Simulation summary

r2SCAN+rVV10 predicts that the etch step (*Ge)2(*SiH)SiH + F2(g) → (*Ge)2SiHF + *SiHF (F2 breaking the Si-Si dimer bond; Ge in place of two of the site's Si neighbours) on Si(100)-(2×1) passivated with one H per dimer atom (two per dimer) (A = 1.18 nm² per surface cell) has a length of the new Si-F bond in the product (shorter of two) of 1.60 Å and a length of the new Si-F bond in the product (longer of two) of 1.60 Å. DFT (r2SCAN) predicts that the (111) coherent twin boundary in SZn [F4̄3m, No. 216] (rotation twin, with 2×10²⁰ mobile holes per cubic centimetre) (remark: not checked against measurements) has a fault energy per unit area of 6.0 mJ/m². transition-state theory on optB88-vdW//r2SCAN+rVV10 gives PH3 adsorbed on a-Al₂O₃ (7.2 OH/nm²) (slab cell with a surface area of 1.11 nm²) (remark: not checked against measurements; includes a surface proton's move; one patch of a glass that a learned potential made; the slab has a lower form) an Arrhenius E_a for molecular desorption at 250 °C of 0.38 eV, a base-10 logarithm of the rate constant for desorption of the intact molecule in s⁻¹ at 150 °C of 10.2, a base-10 logarithm of the rate constant for desorption of the intact molecule in s⁻¹ at 250 °C of 11.0, a base-10 logarithm of the rate constant for desorption of the intact molecule in s⁻¹ at 350 °C of 11.6 and a base-10 logarithm of the rate constant for desorption of the intact molecule in s⁻¹ at 450 °C of 12.0. r2SCAN+rVV10 gives Mo/1H-MoTe₂ free-standing monolayer with one Te2 double vacancy, both Te atoms of a column removed (one Mo atom) (at the energy maximum along the penetration reaction coordinate) (remark: the top is a crossing of two electronic states) a deformation energy, E_def, of the 2D sheet of 2.38 eV. harmonic transition-state theory on optB88-vdW//rev-vdW-DF2 gives the reaction Ti(Cp)* + H* → Ti* + CpH* on Al-terminated γ-TiAl(110) (remark: the same calculation in rev-vdW-DF2 missed its lab check on barriers; only an estimate, as no saddle converged) a log10(k_f/s⁻¹) at 200 °C, per site at unit coverages of -17.9, a log10(k_f/s⁻¹) at 300 °C, per site at unit coverages of -12.4, a log10(k_f/s⁻¹) at 400 °C, per site at unit coverages of -8.6 and a log10 k_b (s⁻¹ per site, unit coverages) at 300 °C of 11.6. DFT (PBEsol) predicts that orthorhombic Pca2₁ Hf₀.₅Zr₀.₅O₂ ((111) film, 0% biaxial strain, Hf₁₆Zr₁₆O₆₄ SQS cell, homogeneous polarization switching with polar and spacer layers interchanged) (remark: not checked against measurements; another path to the same state is lower) has an energy barrier for polarization reversal of 85.7 meV per formula unit. optB88-vdW//r2SCAN+rVV10 gives pyrrole adsorbed on clean TiN(100) (slab cell with a surface area of 1.16 nm²) (remark: not checked against measurements) a molecular adsorption energy (negative if bound) of -0.77 eV. r2SCAN+rVV10 gives the etch step (*N)3Si(OH) + H2O(g) → (*N)2Si(OH)2 + *NH (H2O breaking the Si-N back bond, with a neighbouring group of the surface as the proton's relay) on amorphous Si₃N₄ with NH₂ and NH surface densities of 4.3 and 4.3 nm⁻² (Si site with initial bond lengths Si-O 1.65 Å and Si-N 1.74, 1.75, 1.77 Å, breaking the 1.75 Å bond, 1.16 nm² cell) (remark: its edge-sharing tetrahedra may be unusually reactive; one patch of a glass that a learned potential made; one site of one small amorphous model; the surface is metastable, as it has a lower form) an outward dipole moment of the cell with the products adsorbed, relative to the unreacted surface of -0.05 e Å.